DFT results

HSE gives oxygen-site nitrogen (NO) in monoclinic zirconia (space group No. 14) (charge +2, spin 1/2, on the O site with 3 Zr at a mean 2.09 Å, about C1 symmetry, nucleus: Zr with 7 O at 2.03 to 2.29 Å, 3.12 Å from the atom with the most spin) (remark: the isotropic part is numerically unsure by about 3 MHz; the isotropic part lacks core polarization) an a_iso(⁹¹Zr) of -17.9 MHz.